Computed values

Crystal  System  Theory  Remark  Result
As vacancy near the interface of Al0.25Ga0.75As strained in-plane to the GaAs(001) lattice  0.7 Å into the GaAs from interface 1, at a site bonded to 4 Ga, Fermi level at the VBM of GaAs, against grey As  r2SCAN  one site in one model; not checked against measurements  formation energy (charge +3) 3.85 eV; formation energy (charge +2) 3.67 eV; formation energy (charge +1) 3.27 eV; formation energy (charge 0) 3.75 eV; formation energy (charge -1) 4.16 eV
NH2(ads) on NiAl(100) with Al termination  -  optB88-vdW//rev-vdW-DF2  the same calculation in rev-vdW-DF2 missed its lab check  formation energy (against NH3(g) and H2(g)) -1.84 eV
interstitial O near the interface of Al2SiO5 on GaN(0001)  1.3 Å into the amorphous Al2SiO5 from interface 2, the N face, (000-1), of GaN against Al2SiO5, bonded to 2 Al + 1 Si at charge +2, bonded to 3 Al at charge -2, Fermi level at the VBM of GaN, against O2 molecules  r2SCAN  one site in one model; the defect moves or rebonds away from this site; not checked against measurements  formation energy (charge +1) -0.07 eV; formation energy (charge 0) -0.31 eV
Ru(CH3)Cl3 adsorbed on RuAl(110) exposing both Al and Ru atoms  -  optB88-vdW//rev-vdW-DF2  the same calculation in rev-vdW-DF2 missed its lab check  formation energy (against Ru(s), CH4(g), HCl(g) and H2(g)) -2.59 eV
SiH2OC(CF3)(CHC(CF3)(O)) adsorbate on Rh(100)  -  rev-vdW-DF2  this method missed its lab check; some starts fell apart, so it may be short-lived  formation energy (against H2O(g), CH4(g), SiH4(g), HF(g) and H2(g)) 6.20 eV
CH3CH(CH3)NCHCHNC(CH3)CH3 adsorbed on Al-terminated Ni2Al3(10-11)  -  RPBE//rev-vdW-DF2  the same calculation in rev-vdW-DF2 missed its lab check  formation energy (against CH4(g), NH3(g) and H2(g)) 8.05 eV
hydrogen interstitial (H_i) in amorphous Sn-Zn oxide with Sn:Zn = 1:1  averaged over sites, Fermi level at EC, chemical potential from ½H2  DD-PBE0  a learned potential made the glass; not checked against measurements; some of its traps are shallow in r2SCAN, and may ionise in a larger cell  formation energy (charge -1) 0.04 eV
V_O near the SiO2/relaxed Si0.25Ge0.75(001) interface  a-SiO2, distance to interface 1: 4.0 Å, site coordination: 2 Si, EF = E_VBM(Si0.25Ge0.75), reference: O2 molecule  HISS  one site in one model; not checked against measurements  formation energy (charge +1) 8.54 eV; formation energy (charge 0) 5.93 eV